tetragonal hafnium germanate (I4_1/amd); fully quasi-harmonic phonons in HSE06 (with r²SCAN's k-mesh correction); mean linear thermal expansion at 300 K in the full quasi-harmonic approximation by HSE06 2.9 10⁻⁶/K
orthorhombic B2C14Ca (Fmm2); fully quasi-harmonic phonons in HSE06 (with r²SCAN's k-mesh correction); mean linear thermal expansion at 300 K in the full quasi-harmonic approximation by HSE06 3.6 10⁻⁶/K
monoclinic Cu4SrZn2 (P2_1/c); fully quasi-harmonic phonons in HSE06 (with r²SCAN's k-mesh correction); mean linear thermal expansion at 300 K in the full quasi-harmonic approximation by HSE06 27.2 10⁻⁶/K
orthorhombic nickel(II) fluoride (Pbcn); hybrid DFT (HSE06); mean linear thermal expansion at 300 K in the full quasi-harmonic approximation by HSE06 11.1 10⁻⁶/K; share of the positive part of the expansion at 300 K that modes with a negative Grüneisen parameter cancel, by HSE06 1 %; lowest thermal expansion in any direction at 300 K by HSE06 8.2 10⁻⁶/K; highest thermal expansion in any direction at 300 K by HSE06 13.2 10⁻⁶/K; spread of the thermal expansion among the three axes at 300 K by HSE06 5.0 10⁻⁶/K; vs experimental value: NiF2 (rutile, P42/mnm): linear thermal expansion coefficient 7.2 10⁻⁶/K (in the basal plane, 298 K)
orthorhombic BNiTi (Cmcm); fully quasi-harmonic phonons in HSE06 (with r²SCAN's k-mesh correction); mean linear thermal expansion at 300 K in the full quasi-harmonic approximation by HSE06 8.2 10⁻⁶/K
LiTi2N3 (Immm); fully quasi-harmonic phonons in HSE06 (with r²SCAN's k-mesh correction); mean linear thermal expansion at 300 K in the full quasi-harmonic approximation by HSE06 14.1 10⁻⁶/K
monoclinic N4W2Zr (Cc); fully quasi-harmonic phonons in HSE06 (with r²SCAN's k-mesh correction); mean linear thermal expansion at 300 K in the full quasi-harmonic approximation by HSE06 3.4 10⁻⁶/K
Sr4Dy2NiAl2O11 (Immm); fully quasi-harmonic phonons in HSE06 (with r²SCAN's k-mesh correction); mean linear thermal expansion at 300 K in the full quasi-harmonic approximation by HSE06 13.0 10⁻⁶/K